First-principles data

| compound | case | theory | remark | result |
|---|---|---|---|---|
| titanium substituting for hafnium near the interface of amorphous HfO<sub>2</sub> on amorphous SiO<sub>2</sub> | 0.4 Å into the amorphous HfO2 from interface 2, at a site bonded to 7 O | hybrid DFT (HSE06) | one site in one model; a metastable level; the glass itself may hold the carrier; not converged with the cell's size; this method missed its lab check; includes rebonding | vertical level above valence band of amorphous HfO2 (charge -1 to -2) 5.93 eV; relaxation energy after the vertical transition (charge -1 to -2) 1.25 eV; vertical level above valence band of amorphous HfO2 (charge -2 to -1) 3.46 eV; relaxation energy after the vertical transition (charge -2 to -1) 1.22 eV; mass-weighted displacement ΔQ between the charge states (-1/-2) 5.6 amu^½ Å |
| a-HfO<sub>2</sub>/a-Al<sub>2</sub>O<sub>3</sub> interface with a nearby oxygen vacancy | 0.3 Å into the amorphous Al2O3 from interface 2, at a site bonded to 1 Al + 2 Hf | hybrid DFT (HSE06) | one site in one model; one charge is only metastable; the glass itself may hold the carrier; the defect moves or rebonds away from this site; not converged with the cell's size; a lower structure may be missing; this method missed its lab check; includes rebonding | vertical level above valence band of amorphous HfO2 (charge +1 to +2) 1.56 eV; mass-weighted displacement ΔQ between the charge states (+2/+1) 17.8 amu^½ Å |